the gas-phase reaction Al(CH3CH(CH2)CH3)2F → AlF + CH3CH(CH3)CH2CH2CH(CH3)CH3; RPBE//PBE0-D3(BJ) (remark: not checked against measurements); reaction enthalpy at 298 K: 60.4 kJ/mol
reaction MoO₂F₂(g) + SiHCl₃(g) → MoO₂(SiCl₃)F(g) + HF(g); CCSD(T)//ωB97X-D3(BJ) (remark: not checked against measurements; a species has a lower, rearranged form); reaction enthalpy at 298 K: 109.0 kJ/mol
the gas-phase reaction CH3C(O)OH + SiF(OSiH3)3 → HF + Si(OSiH3)3(OC(O)(CH3)), second reactant: a molecular model of a fluoride; surface modeled: silica; r²SCAN-D4//ωB97X-D3(BJ) (remark: not checked against measurements); reaction enthalpy at 298 K: 40.7 kJ/mol
the gas-phase reaction WCl3 → WCl2 + Cl; rev-vdW-DF2//PBE0-D3(BJ) (remark: a ground state's spin is unsure); reaction enthalpy at 298 K: 444.1 kJ/mol
gas-phase reaction WOF4 + H2 → W(O)HF3 + HF; PBE0-D3(BJ) (remark: not checked against measurements); reaction enthalpy at 298 K: 114.5 kJ/mol; reaction entropy at 298 K and 1 bar: 38 J/(mol K)
the gas-phase ligand exchange Mo(CH2CHCH2)Cp(CO)2 + AlH3 → MoH(CH2CHCH2)(CO)2 + AlH2Cp; r²SCAN-D4//ωB97X-D3(BJ) (remark: not checked against measurements); reaction enthalpy at 298 K: 189.3 kJ/mol
gas-phase reaction WF4 + H2 → WHF3 + HF; CCSD(T)//PBE0-D3(BJ) (remark: not checked against measurements); reaction enthalpy at 298 K: 116.7 kJ/mol
the gas-phase reaction RhHCl2 → RhCl + HCl; ωB97M(2)//PBE0-D3(BJ) (remark: not checked against measurements; a ground state's spin is unsure; spin-orbit coupling is treated only roughly); reaction enthalpy at 298 K: 112.8 kJ/mol
gas-phase protolysis Rh(acac)(cod) + CH3OH → Rh(CH3O)(cod) + Hacac, Hacac: acetylacetone (enol), acac: acetylacetonate, cod: 1,5-cyclooctadiene; r²SCAN-D4//ωB97X-D3(BJ) (remark: the same calculation in ωB97M-V missed its lab check on transition metals' reaction enthalpies); reaction enthalpy at 298 K: 123.4 kJ/mol
the gas-phase reaction AlH2(dmap) → AlH2 + dmap, dmap: 1-dimethylamino-2-propoxide; ωB97M(2)//PBE0-D3(BJ) (remark: not checked against measurements); reaction enthalpy at 298 K: 585.1 kJ/mol
gas-phase reaction Ru(C6H6) + Si(OH)3(Si(OH)3) → Ru(Si(OH)3)2(C6H6), second reactant: a molecular model of an oxygen vacancy, which is an Si-Si bond; surface modeled: silica; PW6B95-D3(BJ)//ωB97X-D3(BJ) (ωB97X-V for some structures) (remark: not checked against measurements; the new group bends back onto the metal, which a surface may not allow); reaction enthalpy at 298 K: -279.4 kJ/mol
the gas-phase reaction Al(CH3CH(CH2)CH3)Cl2 → Al(CH3CH(CH2)CH3)Cl + Cl; RPBE//PBE0-D3(BJ) (remark: not checked against measurements); reaction enthalpy at 298 K: 452.6 kJ/mol
gas-phase reaction Al(N(CH3)2)Br2 → AlBr2 + N(CH3)2; optB88-vdW//PBE0-D3(BJ) (remark: not checked against measurements); reaction enthalpy at 298 K: 354.5 kJ/mol
gas-phase reaction CH3C(CH2)NH2 → CH3C(CH2)NH + H; rev-vdW-DF2//PBE0-D3(BJ); reaction enthalpy at 298 K: 371.2 kJ/mol
gas-phase reaction OsCp2 + NH3 → OsCp(NH2) + CpH; r²SCAN-D4//PBE0-D3(BJ) (remark: not checked against measurements); reaction enthalpy at 298 K: 279.0 kJ/mol
the gas-phase reaction HCOOH → HCO + OH; CCSD(T)//PBE0-D3(BJ) (remark: not checked against measurements); reaction enthalpy at 298 K: 451.1 kJ/mol
NbF₅ + BH₃ → NbHF₄ + BH₂F (gas-phase ligand exchange); PBE0-D3(BJ)//ωB97X-D3(BJ) (remark: not checked against measurements); reaction enthalpy at 298 K: 9.1 kJ/mol
gas-phase abstraction Ru(EtCp)(dmpd) + CH3 → Ru(cyclo[C(CH2CH2)CHCHCHCH])(dmpd) + CH4, dmpd: 2,4-dimethylpentadienyl; PBE0-D3(BJ)//ωB97X-D3(BJ) (remark: the same calculation in ωB97M-V missed its lab check on transition metals' reaction enthalpies); reaction enthalpy at 298 K: 35.2 kJ/mol
gas-phase reaction Be(NMe2)2 → BeH(NMe2) + MeN=CH2; ωB97M-V//PBE0-D3(BJ) (remark: not checked against measurements); reaction enthalpy at 298 K: 183.4 kJ/mol; Gibbs energy of reaction at 298 K and 1 bar: 132 kJ/mol; Gibbs energy of reaction at 500 K and 1 bar: 96 kJ/mol; Gibbs energy of reaction at 700 K and 1 bar: 59 kJ/mol
gas-phase reaction ZrF4 → ZrF3 + F; ωB97M(2)//PBE0-D3(BJ) (remark: not checked against measurements); reaction enthalpy at 298 K: 648.7 kJ/mol
Ga(C₂H₅)₃ + AlCl₃ → Ga(C₂H₅)₂Cl + Al(C₂H₅)Cl₂ (gas-phase ligand exchange); PW6B95-D3(BJ)//ωB97X-D3(BJ) (remark: not checked against measurements); reaction enthalpy at 298 K: -18.7 kJ/mol
gas-phase reaction ZnH(OEt) → Zn + EtOH; r²SCAN-D4//PBE0-D3(BJ) (remark: not checked against measurements); reaction enthalpy at 298 K: 47.5 kJ/mol
gas-phase ligand exchange Rh(acac)(cod) + BH3 → RhH(cod) + BH2OC(CH3)(CHC(CH3)(O)), acac: acetylacetonate, cod: 1,5-cyclooctadiene; ωB97M-V//ωB97X-D3(BJ) (remark: not checked against measurements); reaction enthalpy at 298 K: 3.8 kJ/mol; Gibbs energy of reaction at 100 °C and 1 bar: -10.4 kJ/mol; Gibbs energy of reaction at 200 °C and 1 bar: -14.8 kJ/mol; Gibbs energy of reaction at 300 °C and 1 bar: -19.1 kJ/mol; Gibbs energy of reaction at 400 °C and 1 bar: -23.5 kJ/mol
the gas-phase reaction CH3CH2SH + cyclo[OSiH2OSiH2OSiH2] → CH3CH2SSiH2OSiH2OSiH2OH, second reactant: a molecular model of a siloxane ring of three Si; surface modeled: silica; ωB97M-V//ωB97X-D3(BJ) (remark: not checked against measurements); reaction enthalpy at 298 K: 23.5 kJ/mol; Gibbs energy of reaction at 100 °C and 1 bar: 80.1 kJ/mol; Gibbs energy of reaction at 200 °C and 1 bar: 96.0 kJ/mol; Gibbs energy of reaction at 300 °C and 1 bar: 111.9 kJ/mol; Gibbs energy of reaction at 400 °C and 1 bar: 127.7 kJ/mol
abstraction reaction TiCl₄ + SiCl₃ → TiCl₃ + SiCl₄ in the gas phase; PBE0-D3(BJ)//ωB97X-D3(BJ) (remark: the same calculation in ωB97M-V missed its lab check on transition metals' reaction enthalpies); reaction enthalpy at 298 K: -81.5 kJ/mol
gas-phase reaction Mo(OEt)6 → Mo(OH)(OEt)5 + C2H4; r²SCAN-D4//PBE0-D3(BJ) (remark: not checked against measurements); reaction enthalpy at 298 K: 82.8 kJ/mol
gas-phase reaction Al(dmap)Cl2 → Al(CH3)Cl2 + CH3N(CH3)CH2CHO, dmap: 1-dimethylamino-2-propoxide; ωB97M(2)//PBE0-D3(BJ) (remark: not checked against measurements); reaction enthalpy at 298 K: 301.8 kJ/mol
gas-phase reaction Al(MeCp)(CH3)2 → Al(CH3)2 + MeCp; r²SCAN-D4//PBE0-D3(BJ) (remark: not checked against measurements); reaction enthalpy at 298 K: 308.3 kJ/mol
gas-phase reaction Al(CH3CH(CH3)O)(CH3)2 + Si(OH)(NH2)3 → Al(CH3CH(CH3)O)(OSi(NH2)3)(CH3) + CH4, second reactant: a molecular model of a silanol on nitride; surface modeled: silicon nitride; PBE0-D3(BJ)//ωB97X-D3(BJ) (remark: not checked against measurements; the new group bends back onto the metal, which a surface may not allow); reaction enthalpy at 298 K: -204.5 kJ/mol
gas-phase reaction ZnMe(NHEt) → ZnMe(NH2) + C2H4; CCSD(T)//PBE0-D3(BJ) (remark: not checked against measurements); reaction enthalpy at 298 K: 59.2 kJ/mol
gas-phase reaction Ru(MeCp)2 → Ru(cyclo[C(CH2)CHCHCHCH])(MeCp) + H; CCSD(T)//PBE0-D3(BJ) (remark: not checked against measurements); reaction enthalpy at 298 K: 385.9 kJ/mol
gas-phase abstraction Cu(acac)2 + OH → Cu(CH3C(O)CHC(CH2)O)(acac) + H2O, acac: acetylacetonate; PBE0-D3(BJ)//ωB97X-D3(BJ) (remark: the same calculation in ωB97M-V missed its lab check on transition metals' reaction enthalpies); reaction enthalpy at 298 K: -97.8 kJ/mol